DFT results

DFT-r2SCAN predicts that Cr4AlGa [P4/nmm] (remark: doubtful: the cells may be in different spin or electronic states, so their differences needn't come from the stated change) has a DOS within ~0.4 eV of E_F of 0.714 states/eV per atom, a VRH shear modulus G of 113.9 GPa, an E_Hill of 288.2 GPa, a C11 of 370.9 GPa, a C12 of 130.9 GPa and a C13 of 137.0 GPa. r2SCAN+SOC predicts that Sr2Mg2SiGe [Ima2] has a calculated band gap E_g of 0.00 eV. r2SCAN+D3(BJ) predicts that C₁₃H₉NSe [P2₁2₁2₁] (under an applied pressure of 4 GPa) has a longest center-to-vertex distance in the C coordination polyhedron of 1.440 angstrom and a volumetric change of -16.61 %. r2SCAN+SOC predicts that Na4 Ni1 O4 [C2/m] has a DOS within ~0.2 eV of E_F of 0.296 states/eV per atom, a maximum site-projected spin moment of 0.955 Bohr magnetons and a largest magnitude of the atomic orbital moment μ_L of 0.082 Bohr magnetons. OFR2 predicts that Ba1 Ir1 O6 Pt1 [P312] (+1% (0001) biaxial strain) has a magnetic moment per atom of 0.29 μ_B/atom. DFT-r2SCAN predicts that C7 Ta6 Zr1 [C2/m] (+3% (001) biaxial strain) has a DOS within ~0.4 eV of E_F of 0.300 states/eV per atom, an E_strain of 39.28 meV atom⁻¹ and an average in-plane stress (tensile positive) of 17.69 GPa. DFT-HSE06 gives O2 S1 Sc6 Zr3 [C2/m] a volume per atom of 19.0 A^3/atom. DFT-PBEsol predicts that LaBi [P4/mmm] (at 1.5 GPa) has a volume per atom of 30.2 A^3/atom. DFT-PBEsol predicts that neptunium monotelluride [Fm3̄m] has a D_calc of 10.66 g cm⁻³, an average nearest-neighbor distance of 3.051 angstrom, a unit-cell edge length a of 6.102 angstrom and an avg. NN distance at the Te site (6 neighbors) of 3.051 angstrom. In experiments on it, a = 6.204 Å (NaCl type, 298 K). DFT-PBEsol gives CdHfF6 [P-3] a formation enthalpy of -3.01 eV per atom. DFT-HSE06 gives Mo1 N4 Na2 Sn1 [I4̄] (remark: doubtful) a harmonic mean of the directional hole effective masses of 1.992 m_0. PET-OMAD-S (machine-learned potential) predicts that A15 Nb₃Ir (+0.5% uniaxial strain parallel to [111]) has an E_strain of 0.282 meV atom⁻¹ and an applied uniaxial stress (σ > 0 for tension) of 1.014 GPa. DFT-HSE06 predicts that Be2Zn3S3Te2 [R3m] (+5.4% shear strain between [0001] and [1-100]) has a calculated min. direct gap of 1.479 eV, a harmonic mean of the directional hole effective masses of 0.311 m_0, an E_strain of 5.513 meV atom⁻¹ and a shear stress component of 1.553 GPa. DFT-r2SCAN gives In1 Pd6 Te1 [P4/mmm] (+2% uniaxial strain parallel to [110]) a DOS within ~0.2 eV of E_F of 0.449 states/eV per atom, an E_strain of 2.303 meV atom⁻¹ and an applied uniaxial stress (σ > 0 for tension) of 2.151 GPa. HSE06+D3 gives VS2H [R3m] (+2% uniaxial strain along [1-100]) a ⟨ε_⊥⟩ of -0.443 %. r2SCAN+rVV10 gives Bi3SbSe2Te4 [Pm] a formation enthalpy of -0.31 eV per atom. vdW-DF3-opt2 gives Ge2 H6 K1 Rb1 [Pm] a formation enthalpy of -0.18 eV per atom. DFT-r2SCAN gives Co11 Ir1 [P6̄2m] a unit-cell edge length a of 4.346 angstrom, a c-axis lattice parameter of 8.087 angstrom, a D_calc of 10.55 g cm⁻³ and an average nearest-neighbor distance of 2.466 angstrom. DFT-PBEsol gives Ga2 Mg1 S2 Se2 [C2] a VRH shear modulus G of 19.97 GPa, an E_Hill of 51.70 GPa, a Voigt-Reuss-Hill Poisson ratio ν_VRH of 0.295, a longitudinal sound speed in the polycrystalline material of 4.157 km/s and an aggregate shear-wave velocity V_S of 2.243 km/s. DFT-r2SCAN predicts that Cl4 Mo1 O1 Tl1 [C2] (+3% uniaxial strain parallel to [001]) has a maximum site-projected spin moment of 0.853 Bohr magnetons. mTASK predicts that B6 Lu2 Mg1 [P6₃/mmc] has a DOS within ~0.4 eV of E_F of 0.210 states/eV per atom. PBEsol+DMFT predicts that Ge1 Mn1 Ru1 [P6₃/mmc] has a calculated band gap E_g of 0.00 eV. DFT-r2SCAN gives ReSTe [F-43m] a VRH shear modulus G of 48.63 GPa, an E_Hill of 121.4 GPa, a C11 of 134.8 GPa, a C12 of 53.05 GPa and a C44 of 54.61 GPa. DFT-HSE06 gives Hf3 Pt1 [Pm3̄n] a calculated band gap E_g of 0.00 eV. rev-vdW-DF2 predicts that InB3N2As2 [P-6m2] has a formation enthalpy of 2.17 eV per atom. DFT-PBEsol predicts that Cd4MgO5 [I4/m] has a formation enthalpy of -1.39 eV per atom. ωB97X predicts that Mg2CdZnS4 [Cm] (at 3 GPa) has a calculated band gap E_g of 8.08 eV. PET-OMat-S (machine-learned potential) predicts that Ir2 Ta3 V1 [Fmm2] (remark: without LO-TO splitting) has a highest Γ-point phonon frequency of 252 1/cm. MACE-MPA-0 (machine-learned potential) predicts that Cu2 Ga2 Hf1 Zr1 [P6̄m2] has a volume per atom of 16.4 A^3/atom. DFT-PBEsol predicts that strontium hexafluorogermanate [R3̄m] has a formation enthalpy of -3.07 eV per atom. PET-OMat-S (machine-learned potential) predicts that Ca2 Pt1 Rh1 Si2 [P2₁/m] (+1.5% biaxial (001) strain at constant perpendicular cell length) has an E_strain of 3.971 meV atom⁻¹ and an average in-plane stress (tensile positive) of 1.997 GPa. optB88-vdW gives trilead tetraoxide [Pbam] (-0.5% uniaxial strain parallel to [100]) an effective mass of electrons of 0.63 m_0.